{"compound": "tetragonal barium peroxide", "method": "r²SCAN", "remark": "of the electrons alone, at long wavelengths", "birefringence Δn": 0.0681}
{"compound": "Ruddlesden-Popper Sr2TiO4", "space_group": "I4/mmm", "method": "r²SCAN", "remark": "of the electrons alone, at long wavelengths", "birefringence Δn": 0.0515}